DFT results

rev-vdW-DF2 predicts that H atom adsorbed on Rh(111) at an O precoverage of 6.0 nm⁻² (1.01 nm² of surface per periodic cell) has a d_min(H–Rh), adsorbate H to surface Rh of 1.82 Å.